Calculated properties

revTPSS gives the point defect W$_{Mo}$ (site 1 of 3) in TiMo$_{3}$CN$_{3}$ (space group P3m1, no. 156) (16.7% W) a density of states within about 0.4 eV of the Fermi level of 0.483 states/eV per atom.